First-principles data

ordered PbTe<sub>0.75</sub>S<sub>0.25</sub> in Pm-3m / PBE (remark: doubtful: the cell and its end members may not have kept one structure) / enthalpy of mixing ΔH<sub>mix</sub> from the Fm-3m end members PbS and PbTe 56.53 meV atom⁻¹